DFT results

With GGA-PBEsol, we obtain for the band of the umbrella of CH3 bonded to N (mixed with the antisymmetric deformation of CH3 bonded to Si; 4 modes per cell) at the reacting site after the step SiMe2(NMe2)2 → SiMe2(NMe2)* + NMe2* on (-111)-oriented monoclinic HfO2 with a bare surface (1.3 nm² surface cell) (remark: such values missed their lab check in r2SCAN+rVV10; the product may have lower forms) a harmonic vibrational frequency (intensity-weighted average) of 1367 cm-1. Calculations on the band of the symmetric C-H stretch of CH3 bonded to In (2 modes per cell) at the reacting site after the step InMe3 → InMe2* + Me* on Ru(0001), with a quarter layer of O in hcp hollows (2×2) (1.0 nm² cell) with rev-vdW-DF2 (remark: such values missed their lab check in r2SCAN+rVV10; the product may have lower forms) yield a harmonic vibrational frequency (intensity-weighted average) of 2943 cm-1.